Computed values

According to r²SCAN + SOC, negative charge carriers (e⁻) in Al<sub>2</sub>Se<sub>2</sub>S in Imm2 has a Seebeck coefficient at 600 K (doping 1e+18 per cm³) of -532 μV/K, a Seebeck coefficient at 600 K (doping 1e+19 per cm³) of -339 μV/K, a Seebeck coefficient at 600 K (doping 1e+20 per cm³) of -173 μV/K and a Seebeck coefficient at 600 K (doping 1e+21 per cm³) of -62 μV/K.
At the r2SCAN meta-GGA level, mercury zinc sulfide (HgZnS<sub>2</sub>) in Pmc2<sub>1</sub> shows an elastic constant (C11) of 94.8 GPa, an elastic constant (C12) of 53.1 GPa, an elastic constant (C13) of 43.7 GPa, an elastic constant (C22) of 100 GPa, an elastic constant (C23) of 48.4 GPa and an elastic constant (C33) of 122 GPa.
At the r2SCAN meta-GGA level, zinc-blende ZnTe shows a Frohlich binding (hole) of 13 meV and a Frohlich binding (electron) of 6 meV.
At the HSE06 + SOC level, p-type carriers in barium copper arsenide (BaCuAs) in P-6m2 shows a Seebeck coefficient at 300 K (doping 1e+18 per cm³) of 342 μV/K, a Seebeck coefficient at 300 K (doping 1e+19 per cm³) of 170 μV/K and a Seebeck coefficient at 300 K (doping 1e+20 per cm³) of 73 μV/K.
At the r2SCAN meta-GGA level, Ba2LaAsO6 in Fm-3m (at 600 K) shows a frequency below which heat is carried (50%) of 78 cm-1 and a frequency below which heat is carried (90%) of 241 cm-1.
At the r2SCAN meta-GGA level, aragonite-type europous carbonate shows an energy above hull of 0.0 meV/atom, a cohesive energy of 6.06 eV/atom and a density of 5.49 g/cm³.
At the r2SCAN meta-GGA level, Ga<sub>5</sub>P<sub>3</sub>Se<sub>3</sub> in Pmm2 (at 300 K) shows a lattice thermal conductivity of 12 W/(m K), an isotopically pure lattice thermal conductivity of 13 W/(m K), a lattice thermal conductivity in 100 nm grains of 6.0 W/(m K), a lattice thermal diffusivity of 7.3 mm²/s, an isochoric heat capacity of 1.67 MJ/(m³ K) and a heat capacity weighted anharmonic linewidth percent of frequency of 0.77.
According to r²SCAN + SOC, pyrite-type SiAs2 in Pa-3 (remark: The undoped crystal's own electrons and holes change the coefficient by 10 μV/K or more up to 10²¹ per cm³ at 300 K, up to 10²¹ at 600 K and up to 10²¹ at 900 K, and the second set's often at heavier doping and lower temperature too. Those values hang on the overlap, and on giving electrons and holes the same relaxation time. r2SCAN can close a real gap. HSE06 gives these bands no gap) has a undoped conductivity over relaxation time (300 K) of 190 ×10¹⁸ per Ω m s, a undoped conductivity over relaxation time (600 K) of 190 ×10¹⁸ per Ω m s and a undoped conductivity over relaxation time (900 K) of 190 ×10¹⁸ per Ω m s.
At the r²SCAN+rVV10 level, tungsten molybdenum selenide (WMoSe<sub>4</sub>) in P-6m2 shows a spontaneous polarisation of 0.0 μC/cm².
According to r2SCAN meta-GGA, Mn<sub>3</sub>Pd<sub>5</sub> intermetallic in Cmmm (at 600 K) has a frequency below which heat is carried (50%) of 74 cm-1 and a frequency below which heat is carried (90%) of 144 cm-1.
According to r²SCAN+U, ZnMnP2O7 in P21/c has a rms displacement at 298 K (P, a) of 0.065 Å, a rms displacement at 298 K (P, b) of 0.068 Å, a rms displacement at 298 K (P, c) of 0.070 Å, a rms displacement at 298 K (O, a) of 0.092 Å, a rms displacement at 298 K (O, b) of 0.090 Å and a rms displacement at 298 K (O, c) of 0.101 Å.
At the r2SCAN meta-GGA level, KNiIO6 in P312 shows a largest shear thickness coupling k2 of 1.3 %, a largest clamped film e31f of 0.35 C/m² and a largest harvesting figure of 1.4 GPa.
At the r2SCAN meta-GGA level, CdSiAsP in Cc (at 300 K) shows a frequency below which heat is carried in 100 nm grains (50%) of 51 cm-1 and a frequency below which heat is carried in 100 nm grains (90%) of 168 cm-1.
According to r2SCAN meta-GGA, barium aluminum oxide (Ba<sub>2</sub>Al<sub>2</sub>O<sub>5</sub>) in Imma has a bulk modulus of 128 GPa.
According to r²SCAN+rVV10, La3CuGeSe7 in P63 (at 300 K) has a frequency below which heat is carried (50%) of 33 cm-1 and a frequency below which heat is carried (90%) of 77 cm-1.
At the r2SCAN meta-GGA level, scandium osmium chloride (Sc<sub>4</sub>OsCl<sub>4</sub>) in C2/c shows a highest phonon frequency of 346 cm-1, a mean phonon frequency of 185 cm-1, a Debye temperature of the mean phonon frequency of 355 K, a widest phonon gap of 0 cm-1, a zero point energy of 34.4 meV/atom and an isochoric specific heat at 298 K of 0.408 J/(g K).
According to r²SCAN+rVV10, MgHgSe2 in Cm (remark: without LO-TO splitting) has a highest zone-center phonon of 295 cm-1.
At the r²SCAN+U level, inverse spinel nickel(II) aluminate in P4<sub>1</sub>22 (at 300 K) shows a median free path (heat carriers) of 250 nm, a median speed (heat carriers) of 5.3 km/s and a median lifetime (heat carriers) of 37 ps.
According to r2SCAN meta-GGA, palladium sulfide (Pd<sub>3</sub>S) in Cmcm (remark: without LO-TO splitting) has a highest zone-center phonon of 360 cm-1.
According to r²SCAN + SOC, electrons in MgGaN in P4/nmm (remark: The undoped crystal's own electrons and holes change the coefficient by 10 μV/K or more up to 10²¹ per cm³ at 300 K, up to 10²¹ at 600 K and up to 10²¹ at 900 K, and the second set's often at heavier doping and lower temperature too. Those values hang on the overlap, and on giving electrons and holes the same relaxation time. r2SCAN can close a real gap) has a Seebeck coefficient at 300 K (doping 1e+18 per cm³) of -1 μV/K, a Seebeck coefficient at 300 K (doping 1e+19 per cm³) of -1 μV/K, a Seebeck coefficient at 300 K (doping 1e+20 per cm³) of -1 μV/K and a Seebeck coefficient at 300 K (doping 1e+21 per cm³) of -2 μV/K.
According to r²SCAN+U+rVV10, cesium manganese iodide (Cs<sub>3</sub>MnI<sub>5</sub>) in I4/mcm has a vibrational free energy (50 K) of 9 meV/atom, a vibrational free energy (100 K) of -4 meV/atom, a vibrational free energy (200 K) of -47 meV/atom, a vibrational free energy (298 K) of -101 meV/atom, a vibrational free energy (600 K) of -313 meV/atom and a vibrational free energy (1000 K) of -654 meV/atom.
According to r2SCAN meta-GGA, sodium biselenate in P2<sub>1</sub>/c has a mean phonon frequency (Na) of 175 cm-1, a mean phonon frequency (H) of 1632 cm-1, a mean phonon frequency (Se) of 324 cm-1 and a mean phonon frequency (O) of 442 cm-1.
According to r2SCAN meta-GGA, Y<sub>3</sub>Ag<sub>3</sub>TeS<sub>8</sub> in R-3m has a highest phonon frequency of 306 cm-1, a highest longitudinal phonon frequency at gamma of 304 cm-1, a mean phonon frequency of 156 cm-1, a Debye temperature of the mean phonon frequency of 300 K, a widest phonon gap of 0 cm-1 and a zero point energy of 29.0 meV/atom.
According to r²SCAN+U, SrNi<sub>2</sub>Fe(PO<sub>4</sub>)<sub>3</sub> in Imma has a rms displacement at 298 K (Sr, a) of 0.091 Å, a rms displacement at 298 K (Sr, b) of 0.101 Å, a rms displacement at 298 K (Sr, c) of 0.072 Å, a rms displacement at 298 K (Ni, a) of 0.069 Å, a rms displacement at 298 K (Ni, b) of 0.064 Å and a rms displacement at 298 K (Ni, c) of 0.076 Å.